HSE06 run on Ni2GaS3 (space group No. 9) finished: calculated band gap = 1.33 eV
r2SCAN+rVV10 run on NiPd2Te6 (space group No. 162) (remark: metallic, and in good metals electrons carry most of the heat) finished: ratio of bulk to shear moduli (K/G) = 2.21, speed of longitudinal sound waves = 3.47 km s⁻¹, transverse sound velocity = 1.85 km s⁻¹, Debye sound velocity vD = 2.06 km s⁻¹, Debye temperature θD = 213 K, minimum lattice thermal conductivity = 0.48 W/(m K)
r2SCAN run on La3Pd4Au2 (space group No. 12) finished: mean imaginary part of the interband dielectric function from 800 to 2500 nm = 26
r2SCAN run on Sr2Ag2In (space group C2/m) finished: volume-normalized absorption cross section of a small nanosphere in water (400–700 nm) = 32 μm²/μm³, volume-normalized absorption cross section of a small nanosphere in water (700–1350 nm) = 5.9 μm²/μm³
r2SCAN+rVV10 run on Ba3ZrS5 (space group No. 140) finished: rate of change of the band gap with pressure = -38.5 meV/GPa, calculated hydrostatic deformation potential of the gap (dE_g/dlnV) = 1.58 eV, calculated rate of change of the minimum vertical gap with the natural logarithm of volume = 1.60 eV, bulk modulus −V(∂P/∂V) = 40.9 GPa
r2SCAN run on Rb2Sr2IrO6 (space group No. 12) finished: nearest-neighbour bond length d(Ir–O) = 1.96 Å, nearest-neighbour bond length d(Sr–O) = 2.47 Å, nearest-neighbour bond length d(Rb–O) = 2.80 Å
r2SCAN+rVV10 run on Ca2RhAl (space group No. 160) finished: bare conduction-electron plasma energy Ep = 4.40 eV, minimum unscreened ħω_p over polarizations = 4.13 eV, ħω of the lowest plasmon = 8.47 eV, plasmonic figure of merit −ε′/ε″ at 633 nm = 0.58, solar absorptance of an opaque sample = 37 %, fraction of daylight transmitted by a 10-nm-thick film = 42 %
r2SCAN+rVV10 run on CsRbReS4 (space group No. 11) finished: cesium electric field gradient (Vzz) = 3.25 ×10²¹ V/m², Cs-site field-gradient asymmetry parameter = 1, absolute value of the nuclear quadrupole coupling constant of cesium = 0.270 MHz, highest NQR transition frequency for Cs = 0.052 MHz, rubidium electric field gradient (Vzz) = -2.60 ×10²¹ V/m², Rb-site field-gradient asymmetry parameter = 0.82